Computed values

Calculations on a substitutional tungsten impurity at the silicon site (WSi) in 3C-CSi (charge +2, no free-carrier scattering, 1e20 defects/cm³) with r2SCAN + T-matrix and Boltzmann transport (remark: this method missed its lab check on dopants that give free carriers) yield an average inverse relaxation time for phonon-defect scattering at 2 THz (mass term only) of 3.2 ns⁻¹, an average inverse relaxation time for phonon-defect scattering at 3 THz (mass term only) of 39 ns⁻¹, an average inverse relaxation time for phonon-defect scattering at 4 THz (mass term only) of 620 ns⁻¹, an average inverse relaxation time for phonon-defect scattering at 6 THz (mass term only) of 140 ns⁻¹, an average inverse relaxation time for phonon-defect scattering at 8 THz (mass term only) of 66 ns⁻¹ and an average inverse relaxation time for phonon-defect scattering at 12 THz (mass term only) of 62 ns⁻¹.